r²SCAN run on hexagonal Ba4SrGa5Sn (space group P-6m2, hexagonal), (10-11)-oriented surface, terminated by Ba (out of BaSr), with Ga (out of BaGa) and BaGa beneath finished: work function = 2.1 eV
r²SCAN run on α-quartz SiO2 (space group P3221, trigonal), P_i diffusion, 1- charge state finished: ΔEm ([0 0 1] direction) = 1.36 eV, upper-bound estimate of the three-dimensional migration energy barrier = 1.82 eV
r²SCAN run on orthorhombic Ca2HfO4 (space group Pbam, orthorhombic), (111)-oriented surface, terminated by 2 O, with CaO beneath, from the bulk band edges finished: ionization energy = 5.2 eV
r2SCAN with HSE06 band edges run on AgCuGa2Se4 (space group I-4), Ag on Cu's site, in the growth that favours it most finished: formation energy at the VBM for charge state 0 = 0.02 eV
r²SCAN run on LaAuGa (space group Imm2), (001) surface, ending in half a plane of Au over La finished: work function = 3.5 eV
HSE06 run on Ca2BiO2(AsO4) (space group Cmc21), O vacancy, site 8b at 0.15 0.5 0.75 finished: (+2/0) charge transition level above the VBM = 2.41 eV, (+2/0) charge transition level below the CBM = 2.12 eV
r2SCAN+U run on rhombohedral Na2Mn3Cl8 (space group R-3m, rhombohedral), (11-23)-oriented surface, terminated by 0.5 Cl (out of 2 Cl), with half a layer of Mn, 1.5 Cl (out of 2 Cl) and Cl beneath, from the bulk band edges finished: ionization energy = 7.1 eV
r2SCAN+rVV10 run on (SbxBi1−x)2Se3 (x = 0.375) (space group Pnma, orthorhombic), random substitutional alloy finished: ΔEf = -0.4 eV/atom
r²SCAN run on Y0.667Sc5.333WO12 (space group R-3, rhombohedral), random substitutional alloy finished: mean atomic volume = 12 A^3/atom
r²SCAN run on tetragonal Ho2Pd2In (space group P4/mbm, tetragonal), (110)-oriented surface, terminated by half a layer of Ho, with 2 In beneath and, on the other side, terminated by half a layer of Ho, with Pd beneath finished: averaged surface energy E_surf = 1.37 J m⁻², average isotropic surface stress (positive = tensile) = 1.1 N/m
r²SCAN run on 2H-WSe2, tantalum-phosphorus pair (Ta_W–P_Se) finished: energy of the lowest-lying structure found with net charge -2 and pair distance 4.14 Å, referenced to the closest pair = -0.31 eV, energy of the lowest-lying structure found with net charge -2 and pair distance 4.81 Å, referenced to the closest pair = -0.53 eV, energy of the lowest-lying structure found with net charge -2 and pair distance 5.28 Å, referenced to the closest pair = -0.32 eV
r²SCAN run on monoclinic Ga4TiO8 (space group C2/m, monoclinic) finished: calculated band gap Eg = 3.0 eV